Calculated properties

Formula; Symmetry; Functional; Mass density [g/cm^3]; Decomposition energy (negative if stable) [meV per atom]; Energy of cohesion [eV per atom]; Fermi-level density of states [per eV per atom]; observed
CuS2; R-3m; r²SCAN; 4.11; 42; 3.42; 0.43; CuS2 (pyrite type, Pa-3): density = 4.24 g/cm³